1. Mo₄Nb₂W₃(10-13) slab [P-3m1]: r²SCAN work function 4.58 eV
2. Ga₂Pd₃PtSc₂(110) slab [Pmc2₁]: r²SCAN work function 3.99 eV
3. lambda-Fe₂W(10-11) slab: r²SCAN work function 4.33 eV
4. As₂NbV(101) slab [P2₁/m]: r²SCAN work function 4.83 eV
5. Mo2MnB2 [P4/mbm], (301) surface: r²SCAN+rVV10 work function 4.47 eV
6. LiPt2Al [P4/mmm], (001) surface: r²SCAN work function 3.44 eV
7. Ti2Si [I4/mcm], (101) surface: r²SCAN work function 3.57 eV
8. BBeCo₂(11-20) slab [P-6m2]: r²SCAN work function 4.63 eV
9. Ga₂Mn₂Pa(103) slab [I4/mmm]: r²SCAN work function 4.15 eV
10. Co2Be [Pnma], (101) surface: r²SCAN work function 4.52 eV
11. NbN [P-62m], (10-11) surface: GGA-PBEsol work function 4.01 eV [observed: NbN (phase not stated): work function = 3.92 eV]
12. N₄NiTh₅(111) slab [Cmcm], no spin: r²SCAN work function 2.58 eV